Simulation summary

compound  functional  result  measured
elemental silicon-I  DFT-r2SCAN  cell length a 5.441 Å  a = 5.431 Å (face-centred cubic)
orthorhombic holmium orthocobaltite  rev-vdW-DF2  formation energy from the elements -2.52 eV atom⁻¹  -